| Crystal | System | Functional | Remark | Result |
|---|---|---|---|---|
| interstitial H near the Al2O3/GaAs(001) interface, the GaAs being As-terminated | 3.5 Å into the amorphous Al2O3 from interface 2, the lower As-terminated (001) face of GaAs against Al2O3, bonded to 1 O at charge +1, bonded to 1 Al at charge -1, Fermi level at the VBM of GaAs, against H2 molecules | HSE06 | one site in one model; its depth differs with its charge; not checked against measurements | E_f (q = -1) 1.24 eV |
| adsorbed atomic H on Al/Rh-terminated, (110)-oriented RhAl predosed with I to a coverage of 4.9 × 10¹⁴ atoms/cm² | 1.01 nm² cell | RPBE//rev-vdW-DF2 | the same calculation in rev-vdW-DF2 missed its lab check on clean surfaces | formation energy referenced to gas-phase H2 -0.20 eV; ΔΔE_ads vs. clean surface (positive = weaker binding) 0.16 eV |
| CH2CH2OH adsorbed on Ru(0001) already carrying 5.9 Cl adatoms per square nanometre | 1.02 nm² cell | r2SCAN+rVV10//rev-vdW-DF2 | the same calculation in rev-vdW-DF2 missed its lab check on clean surfaces | ΔEf (vs. CH4(g), H2O(g), H2(g)) 1.40 eV; ΔΔE_ads vs. clean surface (positive = weaker binding) 0.23 eV |
| Si on Hf's site near the interface of HfO2 on Si(001) | 3.6 Å into the amorphous HfO2 from interface 1, the upper (001) face of Si against HfO2, at a site bonded to 8 O, Fermi level at the VBM of Si, against Si and hcp Hf | HISS | one site in one model; includes a wider rearrangement of the stack; not converged with the cell's size; a hybrid's energy for a metal is a doubtful reference; not checked against measurements | E_f (q = 0) 1.38 eV |
| CH2CH2OH adsorbed on Rh(111) precovered with 3.0 PF3 per nm² | 1.01 nm² cell | r2SCAN+rVV10//rev-vdW-DF2 | the same calculation in rev-vdW-DF2 missed its lab check on clean surfaces; the slab's lower magnetic state isn't used | ΔEf (vs. CH4(g), H2O(g), H2(g)) 1.28 eV; ΔΔE_ads vs. clean surface (positive = weaker binding) -0.10 eV |
| AlH(CH3)2Cl adsorbed on Al-terminated Ni2Al3(10-11) | - | RPBE//rev-vdW-DF2 | the same calculation in rev-vdW-DF2 missed its lab check | formation energy w.r.t. Al(s) + CH4(g) + HCl(g) + H2(g) -1.06 eV |
| Al(CH3CH(CH2)CH3)(iPr-amd) adsorbed on Al-terminated NiAl(100) | iPr-amd: N,N'-diisopropylacetamidinate | r2SCAN+rVV10//rev-vdW-DF2 | the same calculation in rev-vdW-DF2 missed its lab check | formation energy w.r.t. Al(s) + CH4(g) + NH3(g) + H2(g) 6.69 eV |
| CCH2CCHCHCC adsorbed on Ir(100) | - | r2SCAN+rVV10//rev-vdW-DF2 | the same calculation in rev-vdW-DF2 missed its lab check | E_f (vs. CH4(g), H2(g)) 6.54 eV |
| interstitial H near the interface of Hf0.5Zr0.5O2/SiO2 on Si(001) | 3.1 Å into the amorphous Hf0.5Zr0.5O2 from interface 2, the first interface of SiO2 with Hf0.5Zr0.5O2, bonded to 1 O at charge +1, bonded to 2 Hf + 1 Zr at charge -1, Fermi level at the VBM of Si, against H2 molecules | r2SCAN | one site in one model; not checked against measurements | E_f (q = +1) -0.34 eV; E_f (q = -1) 1.14 eV |
| Ga-on-Al substitution close to the Al2O3/Al0.25Ga0.75N(0001) heterointerface | 4.8 Å into the amorphous Al2O3 from interface 1, the Ga face, (0001), of Al0.25Ga0.75N against Al2O3, at a site bonded to 4 O, Fermi level at the VBM of Al0.25Ga0.75N, against α-Ga and fcc Al | r2SCAN | one site in one model; not checked against measurements | E_f (q = 0) 2.82 eV; E_f (q = -1) 6.34 eV; E_f (q = -2) 9.24 eV |
| interstitial O near the Al2O3/In0.5Ga0.5As(001) interface, the In0.5Ga0.5As being As-terminated | 0.4 Å into the In0.5Ga0.5As from interface 1, the upper As-terminated (001) face of In0.5Ga0.5As against Al2O3, bonded to 3 Al at charge 0, bonded to 3 Al at charge -2, Fermi level at the VBM of In0.5Ga0.5As, against O2 molecules | HSE06 | one site in one model; the defect moves or rebonds away from this site; its depth differs with its charge; not checked against measurements | E_f (q = -1) -3.64 eV; E_f (q = -2) -3.14 eV |
| N-on-O substitution close to the Al2O3/GaN(0001) heterointerface | 1.1 Å into the amorphous Al2O3 from interface 1, the Ga face, (0001), of GaN against Al2O3, at a site bonded to 2 Al + 1 Ga, Fermi level at the VBM of GaN, against N2 molecules and O2 molecules | HISS | one site in one model; includes a wider rearrangement of the stack; its depth differs with its charge; not checked against measurements | E_f (q = +2) 3.45 eV; E_f (q = +1) 4.87 eV |